Calculated properties

Formula & System & Theory & Nearest-neighbor Ir-S distance (charge state 0) [Å] & Ir off-site displacement, q = 0 [Å] & Nearest-neighbor Ir-S distance (charge state -1) [Å] & Ir off-site displacement, q = -1 [Å] \\
\hline
CdI2-type hafnium disulphide & Ir substituting for Hf (Ir$_{Hf}$) & HSE06 hybrid DFT & 2.40 & 0.00 & 2.43 & 0.02 \\